Relaxed structures from a DFT study of Pt on In's site in InAl7N8 (Cm)

They can include metastable forms and reference structures, such as a clean host or a free molecule. Learned potentials proposed many of the starting structures, and made any amorphous part.

A periodic cell (Al28In3N32Pt, charge -1, net moment 2 μB), relaxed in DD-RSH-CAM with forces of up to 0.10 eV/Å left:
64
Lattice="-5.0701 6.3149 5.4776 5.0701 6.3149 -5.4776 -5.1002 6.3149 -5.4806" pbc="T T T"
Al -0.037 11.063 -8.243
N -0.722 9.487 -7.448
Al -2.611 9.475 -7.312
Al -2.509 12.63 -7.298
N -0.59 12.63 -7.275
Al -2.611 15.785 -7.312
N -2.722 6.315 -5.48
N 1.841 6.315 -5.451
N -3.151 9.476 -5.45
In 0.003 9.492 -5.488
N 2.107 9.466 -5.476
In -5.09 12.63 -5.481
N -2.979 12.63 -5.464
N -3.151 15.783 -5.45
Al -0.118 6.315 -5.442
Al -5.118 9.412 -5.446
Al -0.026 12.63 -5.422
Al -5.118 15.847 -5.446
Al -2.526 7.899 -4.522
Al 2.537 7.856 -4.546
N -5.784 7.957 -4.488
N -5.739 10.92 -4.485
Al -2.536 11.057 -4.513
Al -2.536 14.202 -4.513
N -5.739 14.34 -4.485
N -5.784 17.302 -4.488
N -0.645 7.821 -4.45
N -0.656 11.167 -4.443
Al -5.107 7.881 -2.765
N -3.181 4.717 -2.716
Al -0.004 4.747 -2.718
N 1.906 4.758 -2.706
N -3.181 7.913 -2.716
Al -0.004 7.883 -2.718
N 1.906 7.871 -2.706
Al -5.095 11.021 -2.738
N -3.186 11.026 -2.714
Al -0.023 11.097 -2.67
Al -5.095 14.239 -2.739
N -3.186 14.233 -2.714
N -0.709 6.315 -1.959
N -5.792 9.458 -1.97
N -5.649 12.63 -1.868
N -0.764 12.63 -1.911
Al -2.496 3.157 -1.825
N -0.576 3.158 -1.813
Al -2.601 6.315 -1.836
Al -2.496 9.473 -1.824
N -0.576 9.472 -1.813
Al -7.572 12.63 -1.848
Al -2.619 12.63 -1.79
N -3.135 6.315 0.026
In -5.067 9.453 -0.01
N -2.963 9.478 0.002
Pt -9.888 12.63 -0.024
Al -2.52 4.719 0.949
Al -2.52 7.911 0.949
Al -2.533 11.089 0.932
N -5.726 7.778 1.034
Al -7.596 11.046 0.955
N -5.715 11.123 1.028
N -3.163 4.75 2.754
Al -5.093 7.847 2.807
N -3.163 7.88 2.754

A periodic cell (Al28In3N32Pt, charge -2, net moment 1 μB), relaxed in DD-RSH-CAM:
64
Lattice="-5.0701 6.3149 5.4776 5.0701 6.3149 -5.4776 -5.1002 6.3149 -5.4806" pbc="T T T"
Al -0.025 11.085 -8.256
N -0.72 9.488 -7.451
Al -2.611 9.475 -7.316
Al -2.512 12.63 -7.294
N -0.597 12.63 -7.259
Al -2.611 15.784 -7.316
Al -0.163 6.315 -5.456
N 1.824 6.315 -5.461
N -3.156 9.477 -5.452
In -0.003 9.478 -5.495
N 2.1 9.458 -5.477
In -5.088 12.63 -5.478
N -2.979 12.63 -5.459
N -3.155 15.782 -5.452
Al -5.124 9.383 -5.444
Al -0.03 12.63 -5.419
Al -5.124 15.876 -5.444
Pt -4.681 6.315 -5.219
Al 2.523 7.848 -4.544
Al -2.56 7.875 -4.527
N -5.822 7.972 -4.458
N -5.739 10.914 -4.498
Al -2.529 11.052 -4.512
N -0.651 11.152 -4.462
Al -2.529 14.207 -4.512
N -5.739 14.345 -4.498
N -5.822 17.287 -4.458
N -0.661 7.82 -4.442
Al -5.096 7.86 -2.778
Al -5.091 11.015 -2.75
Al -5.091 14.245 -2.75
N -3.164 4.705 -2.689
Al -0.016 4.743 -2.715
N 1.891 4.762 -2.699
N -3.164 7.925 -2.689
Al -0.016 7.887 -2.715
N 1.891 7.867 -2.699
N -3.186 11.023 -2.719
Al -0.026 11.117 -2.672
N -3.186 14.236 -2.719
N -0.711 6.315 -1.953
N -5.79 9.457 -1.974
N -0.753 12.63 -1.984
Al -7.574 12.63 -1.895
N -5.643 12.63 -1.905
Al -2.49 3.147 -1.821
N -0.574 3.151 -1.812
Al -2.601 6.315 -1.83
Al -2.49 9.483 -1.821
N -0.574 9.479 -1.812
Al -2.573 12.63 -1.799
N -7.717 12.63 -0.082
N -3.134 6.315 0.028
In -5.073 9.467 -0.017
N -2.97 9.487 0.001
Al -2.519 4.709 0.94
Al -2.519 7.92 0.94
Al -2.547 11.097 0.934
N -5.721 7.793 1.016
Al -7.631 11.069 0.951
N -5.731 11.124 1.035
N -3.16 4.74 2.734
N -3.16 7.89 2.734
Al -5.096 7.828 2.806

A periodic cell (Al28In3N32Pt, charge -3), relaxed in DD-RSH-CAM:
64
Lattice="-5.0701 6.3149 5.4776 5.0701 6.3149 -5.4776 -5.1002 6.3149 -5.4806" pbc="T T T"
Al -0.047 11.067 -8.24
N -0.727 9.497 -7.416
Al -2.607 9.491 -7.319
Al -2.502 12.64 -7.292
N -0.589 12.64 -7.256
Al -2.607 15.788 -7.319
N -3.141 9.495 -5.451
In 0.007 9.492 -5.468
N 2.107 9.456 -5.493
In -5.073 12.64 -5.483
N -2.964 12.64 -5.455
N -3.141 15.784 -5.451
N -2.746 6.325 -5.373
Al -0.167 6.325 -5.434
N 1.811 6.325 -5.441
Al -5.112 9.373 -5.445
Al -0.027 12.64 -5.4
Al -5.112 15.907 -5.446
Al -2.562 7.904 -4.508
Al 2.583 7.86 -4.547
N -5.73 10.932 -4.514
Al -2.523 11.066 -4.496
Al -2.523 14.214 -4.496
N -5.73 14.347 -4.514
N -0.664 7.833 -4.434
N -5.776 8.009 -4.436
N -0.64 11.164 -4.434
N -5.776 17.27 -4.435
Al -5.117 7.897 -2.763
N -3.189 4.723 -2.694
Al -0.011 4.753 -2.714
N 1.899 4.781 -2.699
N -3.189 7.927 -2.694
Al -0.011 7.897 -2.714
N 1.899 7.869 -2.699
Al -5.157 11.027 -2.744
N -3.255 11.019 -2.728
Al -5.157 14.252 -2.744
N -3.255 14.26 -2.728
Al 0.005 11.146 -2.599
N -0.971 12.64 -2.099
N -0.711 6.325 -1.956
N -5.797 9.467 -1.938
N -5.702 12.64 -1.856
Al -2.506 3.152 -1.832
N -0.589 3.177 -1.816
Al -2.606 6.325 -1.837
Al -2.506 9.498 -1.832
N -0.589 9.473 -1.816
Al -7.731 12.64 -1.791
Al -2.734 12.64 -1.808
N -3.131 6.325 0.019
In -5.063 9.472 0.01
N -2.963 9.508 -0.016
Al -2.501 4.71 0.922
Al -2.501 7.939 0.922
Al -2.487 11.104 0.931
N -5.71 7.8 1.044
Al -7.632 11.06 0.97
N -5.734 11.131 1.043
N -3.12 4.708 2.689
N -3.12 7.941 2.689
Al -5.065 7.818 2.879
Pt -4.725 6.324 4.969

A periodic cell (Al28In3N32Pt, charge +1), relaxed in DD-RSH-CAM:
64
Lattice="-5.0701 6.3149 5.4776 5.0701 6.3149 -5.4776 -5.1002 6.3149 -5.4806" pbc="T T T"
Al -0.001 11.073 -8.134
N -0.723 9.492 -7.443
Al -2.613 9.482 -7.31
Al -2.519 12.63 -7.286
Al -2.613 15.777 -7.31
N -0.596 12.63 -7.238
Al -0.043 6.315 -5.454
N 1.985 6.315 -5.469
Al -5.093 9.432 -5.455
In -0.002 9.444 -5.484
N 2.125 9.438 -5.456
N -3.165 9.468 -5.456
In -5.087 12.63 -5.466
N -2.981 12.63 -5.46
Al -5.093 15.827 -5.455
N -3.165 15.791 -5.456
Al -0.022 12.63 -5.408
N -0.723 7.759 -4.481
Al -2.618 7.894 -4.515
Al 2.548 7.88 -4.494
N -5.737 10.9 -4.477
Al -2.538 11.05 -4.528
N -0.657 11.136 -4.475
Al -2.538 14.21 -4.528
N -5.737 14.36 -4.477
N -5.692 7.876 -4.409
N -5.692 17.384 -4.409
Al 0.029 11.028 -2.756
N -3.172 4.718 -2.687
Al -0.039 4.765 -2.727
N 1.889 4.761 -2.715
Al -5.071 7.871 -2.656
N -3.172 7.911 -2.687
Al -0.039 7.865 -2.727
N 1.889 7.869 -2.715
Al -5.11 11.018 -2.728
N -3.185 11.038 -2.717
Al -5.11 14.241 -2.729
N -3.185 14.221 -2.717
N -0.649 12.63 -2.064
N -5.793 9.453 -1.965
N -0.707 6.315 -1.939
Al -7.64 12.63 -1.862
Al -2.606 12.63 -1.872
Al -2.492 3.144 -1.817
N -0.574 3.15 -1.816
Al -2.586 6.315 -1.808
Al -2.492 9.486 -1.817
N -0.574 9.48 -1.817
N -5.703 12.63 -1.815
Pt -0.171 12.63 -0.143
N -3.13 6.315 0.042
In -5.072 9.501 -0.006
N -2.945 9.506 0.021
N -8.29 12.63 -0.031
Al -2.514 4.718 0.945
Al -2.514 7.912 0.944
N -5.727 7.809 1.003
Al -7.688 11.05 0.963
Al -2.522 11.065 0.983
N -5.794 11.185 0.996
N -3.148 4.734 2.745
Al -5.041 7.917 2.722
N -3.148 7.896 2.746

A periodic cell (Al28In3N32Pt, charge +1), relaxed in DD-RSH-CAM:
64
Lattice="-5.0701 6.3149 5.4776 5.0701 6.3149 -5.4776 -5.1002 6.3149 -5.4806" pbc="T T T"
Al -0.01 11.056 -8.163
N -0.723 9.485 -7.44
Al -2.611 9.483 -7.313
Al -2.521 12.63 -7.298
N -0.595 12.63 -7.268
Al -2.611 15.776 -7.313
N 1.971 6.315 -5.458
Al -5.095 9.465 -5.46
N -3.162 9.479 -5.458
In -0.01 9.46 -5.479
N 2.11 9.453 -5.464
In -5.086 12.63 -5.477
N -2.979 12.63 -5.47
Al -5.095 15.794 -5.46
N -3.162 15.781 -5.458
Al -0.04 6.315 -5.449
Al -0.028 12.63 -5.419
N -0.714 7.766 -4.482
Al -2.6 7.911 -4.516
Al 2.541 7.893 -4.511
N -5.742 10.921 -4.474
Al -2.542 11.059 -4.524
N -0.662 11.152 -4.457
Al -2.542 14.201 -4.524
N -5.742 14.338 -4.474
N -5.711 7.965 -4.445
N -5.711 17.294 -4.445
N -3.18 4.719 -2.701
Al -0.035 4.765 -2.732
N 1.893 4.758 -2.723
Al -5.08 7.888 -2.685
N -3.18 7.91 -2.701
Al -0.035 7.865 -2.731
N 1.893 7.871 -2.723
Al -5.109 11.025 -2.727
N -3.18 11.041 -2.71
Al 0.02 11.03 -2.734
Al -5.109 14.235 -2.727
N -3.18 14.218 -2.71
N -5.793 9.459 -1.962
N -0.648 12.63 -1.979
N -0.711 6.315 -1.95
Al -7.622 12.63 -1.865
Al -2.497 3.153 -1.82
N -0.577 3.16 -1.817
Al -2.592 6.315 -1.814
Al -2.496 9.477 -1.819
N -0.577 9.47 -1.817
N -5.695 12.63 -1.807
Al -2.614 12.63 -1.843
Pt -0.084 12.63 -0.078
N -3.14 6.315 0.035
In -5.08 9.485 -0.002
N -2.96 9.492 0.013
N -8.238 12.63 -0.019
Al -2.521 4.725 0.945
Al -2.52 7.905 0.945
N -5.732 7.792 1.02
Al -7.67 11.033 0.962
Al -2.529 11.052 0.967
N -5.784 11.179 0.995
Al -5.05 7.914 2.744
N -3.154 4.739 2.754
N -3.154 7.891 2.754
